DFT results

We ran DFT-PBEsol on a (11-20)-oriented CoCu2Pt2 surface (space group R3m) (4.0 Å film) and found that its density of states within about 0.2 eV of the Fermi level is 1.081 states/eV per atom, its spin polarisation near the Fermi level is -52.71 % and its largest spin moment on one atom is 2.010 μB.
We ran DFT (LDA) on Al3As2GaN2 (space group Pm) and found that its density of states within about 0.4 eV of the Fermi level is 0.054 states/eV per atom.
When Pb2Pd6Sc (space group P-62m) is calculated with DFT-PBEsol, the elastic constant C33 is 149.9 GPa, the elastic constant C44 is 32.34 GPa, the Poisson's ratio (Hill average) is 0.373, the longitudinal speed of sound in a polycrystal is 3.909 km/s, the transverse speed of sound in a polycrystal is 1.757 km/s and the elastic Debye temperature is 228.8 K.
We ran r²SCAN+D4 on neutral V_{Ca} (20-fold site) in Ag2Ca3Zn7 (space group C2/m) (36-atom cell) and found that its density of states within about 0.4 eV of the Fermi level is 0.424 states/eV per atom.
We ran DFT-HSE06 on a sheet of Pd2PtSe3Te3 (remark: doubtful) and found that its ionization potential is 4.98 eV.
When a (100)-oriented Al2V5 surface (space group C2/m) (4.6 Å film) is calculated with DFT-HSE06 (remark: doubtful: it includes the strain energy of another functional's geometry), the surface energy is 2.55 J/m².
When Ti2V2W3 (space group R-3m) is calculated with r²SCAN+rVV10, the density of states within about 0.4 eV of the Fermi level is 1.251 states/eV per atom.
When In5PAs3Sb (space group C2) is calculated with DFT-r2SCAN, the lattice constant a is 6.159 Å, the lattice constant b is 30.76 Å and the lattice constant c is 4.356 Å.